Calculated properties

Task: estimate the mBEEF result for WV₂ (Fd-3m, no. 227) (on the lattice of TaV2).
Answer: near-Fermi-level density of states (DOS, window half-width ≈ 0.2 eV) 0.539 states/eV per atom

Q: What does r2SCAN+D3(BJ) give for Ir2CuSn (Fm-3m)?
A: The near-Fermi-level density of states (DOS, window half-width ≈ 0.2 eV) is 0.312 states/eV per atom and the mean magnitude of the group velocity on the Fermi surface is 7.387 10⁵ m/s.

Task: estimate the LDA result for Zr₈In (I4/mmm, no. 139) (on the lattice of Ti8In).
Answer: near-Fermi-level density of states (DOS, window half-width ≈ 0.2 eV) 0.841 states/eV per atom

Q: What does r2SCAN give for TiTa₂Al₂ (P4/mbm, no. 127)?
A: The near-Fermi-level density of states (DOS, window half-width ≈ 0.2 eV) is 0.582 states/eV per atom.

Q: What does rSCAN give for Pt₃Cu (I4/mmm, no. 139)?
A: The near-Fermi-level density of states (DOS, window half-width ≈ 0.2 eV) is 1.207 states/eV per atom and the total energy with respect to the Cmmm structure is 42.40 meV per atom.

Task: estimate the r2SCAN result for TiPtZn (P4mm).
Answer: near-Fermi-level density of states (DOS, window half-width ≈ 0.2 eV) 0.773 states/eV per atom, polarization-averaged intraband plasma energy 4.341 eV, unscreened plasma energy in the basal plane 4.610 eV, Drude plasma frequency for light polarized along c 3.746 eV, direction-averaged ρλ 10.43 10⁻¹⁶ Ω m² and ρλ figure of merit for basal-plane transport 8.864 10⁻¹⁶ Ω m²

Task: estimate the HISS+SOC result for Mo₃Rh (P6₃/mmc, no. 194) (on the lattice of Ru3Rh).
Answer: near-Fermi-level density of states (DOS, window half-width ≈ 0.2 eV) 0.900 states/eV per atom

Q: What does LDA give for RuIrGa2 (P4/mmm) (remark: doubtful: the average over energy may be far from the value at the Fermi level itself, and can even change the other way)?
A: The near-Fermi-level density of states (DOS, window half-width ≈ 0.2 eV) is 0.496 states/eV per atom.

Task: estimate the PBEsol result for AgPt₃ (Pmmm, no. 47).
Answer: near-Fermi-level density of states (DOS, window half-width ≈ 0.2 eV) 1.295 states/eV per atom, mean magnitude of the group velocity on the Fermi surface 2.978 10⁵ m/s, modulus of rigidity (Hill average) 60.43 GPa, isotropic Young's modulus in the Voigt–Reuss–Hill (VRH) scheme 167.1 GPa, polycrystalline Poisson's ratio ν (Hill average) 0.382 and polycrystalline longitudinal sound velocity 4.108 km/s

Task: estimate the MVS result for FeNbF₆ (Fm-3m, no. 225).
Answer: near-Fermi-level density of states (DOS, window half-width ≈ 0.2 eV) 0.609 states/eV per atom, spin polarization near EF -100 % and maximum local spin moment 3.805 Bohr magnetons

Task: estimate the PBEsol result for MoAl2 (P2/m) (on the lattice of TiAl2).
Answer: near-Fermi-level density of states (DOS, window half-width ≈ 0.2 eV) 0.748 states/eV per atom, polarization-averaged intraband plasma energy 4.273 eV and direction-averaged ρλ 11.49 10⁻¹⁶ Ω m²

Task: estimate the PBEsol result for Au₂ZnAsS₄ (I-42m, no. 121).
Answer: near-Fermi-level density of states (DOS, window half-width ≈ 0.2 eV) 0.399 states/eV per atom

Q: What does PBEsol+D3(BJ) give for Sr₄ZnIn (P4/mmm, no. 123)?
A: The near-Fermi-level density of states (DOS, window half-width ≈ 0.2 eV) is 0.817 states/eV per atom.

Q: What does r2SCAN-L give for HfZrPt2Ga4 (Amm2) (at 8 GPa)?
A: The near-Fermi-level density of states (DOS, window half-width ≈ 0.2 eV) is 0.354 states/eV per atom.

Task: estimate the r2SCAN+D3(BJ) result for HfZrO (P3m1, no. 156) (+3.6% shear strain between [0001] and [1-100]).
Answer: near-Fermi-level density of states (DOS, window half-width ≈ 0.2 eV) 0.248 states/eV per atom, mean magnitude of the group velocity on the Fermi surface 6.179 10⁵ m/s, polarization-averaged intraband plasma energy 4.269 eV, direction-averaged ρλ 18.22 10⁻¹⁶ Ω m², E_strain 7.174 meV per atom and τ_shear 4.051 GPa

Q: What does rVV10 give for TaW₃Rh₂ (Cmmm, no. 65)?
A: The near-Fermi-level density of states (DOS, window half-width ≈ 0.2 eV) is 0.572 states/eV per atom.